Computed values

CrThS3 (Pnma, #62), (100) face, 7.1 Å film
functional: PBEsol
remark: not the ground state
electron affinity: 3.9 eV

AlKC2O6 (R-3, #148)
functional: r²SCAN+D4
energy of formation: -2.1 eV per atom

Al4Rh5Zr, (101) film, about 9 Å thick (on the ordered crystal's own axes)
functional: HSEsol
calculated band gap: 0.0 eV

SnAlV6 (Pm-3, #200), Si_Al, 1 in 4
functional: r²SCAN
lattice constant a: 4.850 Å
mean distance from the doped site to its 12 nearest neighbours: 2.614 Å
change in volume per atom: -0.689 %